Simulation summary

| formula | space group | method | remark | structural energy difference relative to the Pmma form [meV/atom] |
|---|---|---|---|---|
| rhombohedral Nb-Pt compound NbPt | R-3m, rhombohedral | LDA | doubtful: it includes the strain energy of another functional's geometry | 311.9 |
| cabriite (Pd2CuSn) | - | WC | doubtful: it includes the strain energy of another functional's geometry | 2.93 |